DFT results

| compound | space group | functional | result |
|---|---|---|---|
| InLuBaO4 | Pnma | HSE06 | calculated least direct gap 4.34 eV |
| AlTlSe2 | C2/m | HSE06+D3 | calculated least direct gap 2.77 eV; density 5.82 g/cm³; energy above competing phases 30 meV/atom |
| RbGeI3 | P2_12_12_1 | HSE06 | calculated least direct gap 2.93 eV |
| CsRbH2 | Fm-3m | HSE06 | calculated least direct gap 3.89 eV |
| TiTl2TeO6 | R3 | HSE06 | calculated least direct gap 2.10 eV |
| WAg2Se4 | I-42m | HSE06 | calculated least direct gap 1.94 eV |
| NaMgH3 | R-3c | HSE06 | calculated least direct gap 4.85 eV |
| wurtsalt ZrZnN2 | P3m1 | HSE06 | calculated least direct gap 3.94 eV |
| WSeBr | P-1 | HSE06 | calculated least direct gap 0.95 eV |
| Sc3Te4I | Cm | HSE06 | calculated least direct gap 1.42 eV |
| Be2MgN2 | P-3m1 | HSE06+D3 | calculated least direct gap 7.08 eV; density 3.23 g/cm³; energy above competing phases -134 meV/atom |
| IrLi3F6 | R3 | HSE06 | calculated least direct gap 4.88 eV |
| HgBaO2 | R-3m | HSE06 | calculated least direct gap 4.02 eV |
| PdPb2Br6 | P2_1/c | HSE06 | calculated least direct gap 1.89 eV |
| Y2O6S | C2/c | HSE06 | calculated least direct gap 7.05 eV |
| SrCCl | C2/m | HSE06 | calculated least direct gap 5.39 eV |